formula; space group; system; theory; remark; result
Au5Hf(010); Cmmm; 12.0 Å slab; r2SCAN+D3(BJ); -; density of states within about 0.2 eV of the Fermi level 0.482 states/eV per atom
MnFeCoNi; I-4m2; -; TASK; -; "density of states within about 0.2 eV of the Fermi level 0.821 states/eV per atom; mean Fermi velocity 2.919 10⁵ m/s; spin polarisation near the Fermi level -70.46 %; largest spin moment on one atom 3.547 μB"
ordered IrIn0.2Ga0.8(110); P4/mmm; 4.2 Å slab; DFT-r2SCAN; -; density of states within about 0.2 eV of the Fermi level 0.739 states/eV per atom
Au2Ni(110); I4/mmm; 8.0 Å slab; DFT (LDA); doubtful; density of states within about 0.2 eV of the Fermi level 1.339 states/eV per atom